DFT results

1. Ru(0001) with an adatom, added Ru atom (originally bonded to 3 Ru) carrying 2 Cl and 2 PMe3, cell area 1.57 nm²: r²SCAN+rVV10 (remark: a state may be metastable; its electronic state is in doubt) Bader charge of the Ru atom 0.28 e, total Bader charge of the ligands -0.57 e, outward displacement of the Ru atom 0.49 Å, length of the Ru atom's shortest bond to the surface 2.68 Å, number of the Ru atom's remaining bonds to the surface 3
2. isolated Rh adatom at an Cu-alloyed B-type step edge on Rh(111) (Cu in alternate edge sites): transition-state theory on r²SCAN+rVV10 with PBEsol's prefactor (remark: this method missed its lab check on barriers; the adatom is metastable, as it's lower once it enters or rearranges the surface; the slab's magnetism may be an artefact; the added element's arrangement is assumed) rate per path of hopping on the terrace (25 °C) 3.2e+08 s⁻¹, rate per path of hopping on the terrace (100 °C) 1.9e+09 s⁻¹, rate per path of hopping on the terrace (250 °C) 1.4e+10 s⁻¹, rate per path of hopping on the terrace (400 °C) 4.4e+10 s⁻¹
3. the reaction AlH(N(CH3)3)* → Al(N(CH3)3)* + H* on Pt(111): harmonic transition-state theory on RPBE//rev-vdW-DF2 (remark: the saddle is mainly another motion than the bond's breaking) log10 of the backward rate constant in s⁻¹ (300 °C, per site at unit coverages) 5.9
4. unsupported (101) nanosheet comprising 6 cationic layers of orthorhombic Pca21-ZrO2, polarized along c, with OH⁻ and H⁺ bound to the positive and negative surfaces respectively, each at a coverage of 1 per 37 Å²: HSE06 on r²SCAN+rVV10 geometries (remark: not checked against measurements) surface energy (mean of both faces, relative to the crystal and free H2O at 0 K) 1.16 J/m2, energy relative to the bulk monoclinic (P21/c) phase and free H2O at 0 K 508.1 meV per cation, energy of the crystal that it was cut from relative to the bulk monoclinic (P21/c) phase 62.7 meV per cation, energy change from the bare film (per pair of charges put on the faces, taking up H2O, negative if favorable) -2.469 eV